| compound | symmetry | system | method | remark | [E(slab + n N) − E(slab) − (n/2) E(N2)]/n without ZPE [eV] |
|---|---|---|---|---|---|
| tetragonal copper dialuminide | #140 | suspended (100)-oriented film, 1.1 nm in thickness,, 11-layer slab, Al-terminated on both sides, outermost Al–Al interlayer spacing 1.09 Å before relaxation, ordered N adlayer on the top surface at 3.5 atoms/nm² | DFT-r2SCAN | not checked against measurements; partly reconstructed from the ideal cut | -1.23 |